First-principles data

1. InGaZnO4 (amorphous), O atom (bonded to 2 In and 1 Zn; 3.60 Å from the defect) at an O vacancy holding one H (charge +1; as H on metal; the missing O was bonded to 3 In and 1 Ga; nearest metals Ga at 1.9 Å, In at 2.2 Å, In at 2.4 Å, In at 2.6 Å and Ga at 3.6 Å): r²SCAN (remark: such values missed their lab check; a learned potential made the glass) ¹⁷O NMR quadrupolar coupling parameter C_Q 3.78 MHz, EFG asymmetry parameter η 0.73